DFT results

When a bilayer of MoSiGeN4 (N-Si-N-Mo-N-Ge-N from the bottom) on MoSiGeN4 (N-Ge-N-Mo-N-Si-N from the bottom) sliding from AbBcBbA BcCaCcB to AbBcBbA CaAbAaC stacking (atomic planes listed from the bottom, A/B/C for anions and a/b/c for cations) is calculated with r2SCAN+rVV10 (remark: not checked against measurements), the lattice constant (fixed at the lone layer's) is 2.942 Å, the magnitude of the electrostatic potential step across a lone MoSiGeN4 layer on this lattice is 0.527 V, the change in the electrostatic potential step (vacuum above minus below) is -326.5 mV, the switchable 2D polarization (half the magnitude of the change in the vertical dipole per area) is 1.446 pC/m, the interlayer binding energy is 26.61 meV/Å² and the sliding barrier is 14.34 meV per unit cell.